Computed values

At the DFT (PBEsol) level, a BiPd$_{4}$As$_{3}$(010) slab in No. 44 (6.0-Å-thick slab) shows a theoretical band gap E$_{g}$ of 0.00 eV.
According to HISS, the (10-10) surface of Sc2HfZn6 in P6/mmm (19.3 Å film) has a theoretical band gap E$_{g}$ of 0.00 eV.
At the HISS level, PdZrSb in No. 62 shows a theoretical band gap E$_{g}$ of 0.00 eV.
At the DFT (LDA) level, the (100) surface of Ti4MoIr3 in I4/mmm (10.9 Å film) shows a theoretical band gap E$_{g}$ of 0.00 eV.
According to optPBE-vdW, a (100)-oriented surface of PdBaGeSi2 in I4mm (4.4 Å film) has a theoretical band gap E$_{g}$ of 0.00 eV.
At the hybrid DFT (HSE06) level, a SnZnCoRh(110) slab in No. 216 (6.4-Å-thick slab) shows a theoretical band gap E$_{g}$ of 0.00 eV.
At the hybrid DFT (HSE06) level, Co5Pd in P-3m1 shows a theoretical band gap E$_{g}$ of 0.00 eV.
At the hybrid DFT (HSE06) level, an ordered Ge$_{0.8}$Si$_{0.2}$(101) slab in No. 141 (H-terminated 11.8 Å slab) shows a theoretical band gap E$_{g}$ of 1.45 eV. Experimentally, bulk Ge0.8Si0.2 (alloy, Fd-3m) has a band gap of 0.86 eV (single crystal).